DFT results

compound & system & theory & remark & result \\
\hline
entrance-channel complex of the protolysis NbF$_5$(g) + CH$_3$CH(CH$_3$)OH(g) → Nb(CH$_3$CH(CH$_3$)O)F$_4$(g) + HF(g) & spin singlet & ωB97X-D3(BJ) & - & length of the Nb–F bond that is cleaved in the reaction 1.88 Å; Mayer bond order of the Nb–F bond broken in the reaction 0.88; length of the H–O bond that is cleaved in the reaction 0.97 Å; Mayer bond order of the H–O bond broken in the reaction 0.94; niobium–oxygen distance for the bond that the reaction forms 2.24 Å; MBO of the Nb–O bond that forms in the reaction 0.29 \\
gaseous RhH(C2H4)2(acac)(NH2) & acac: acetylacetonate & ωB97X-D3(BJ) & - & total dipole moment 2.47 D \\
initially clean monoclinic HfO$_2$($\bar{1}$11) with 6.9 O per nm² each replaced by 2 Br & 1.31 nm² surface cell & r2SCAN+rVV10 & a rebuilt layer, which a real surface needn't reach; from a provisional projection & arithmetic mean of the Br-Hf ICOHP over added Br atoms bonded to 1 Hf -5.44 eV; avg. Br-Hf bond order from ICOBI, added Br on 1 Hf 1.12 \\
silanol-terminated SiO$_2$ (α-cristobalite, (101) face) with 4.9 single ≡Si–OH sites per nm² & surface O atom (bonded to Si, and to Si of the adsorbate; level with the adsorbate-free surface's top heavy atom) beside the adsorbed product of the step O-H* + SiH2I2 → O-SiH2I* + HI, θ = 0.61 nm⁻² & r2SCAN ΔSCF on r2SCAN+rVV10 geometries & its lab check passed, but had no case like this; the product may have lower forms & O 1s core-electron binding energy (CEBE) from the adsorbate-free substrate's vacuum level on a scale anchored to one measured line 538.05 eV; O 1s CLS relative to the substrate component 0.08 eV; initial-state contribution to the substrate-referenced oxygen 1s binding-energy shift 0.15 eV; O 1s XPS shift due to final-state effects, measured from the substrate's own peak -0.07 eV \\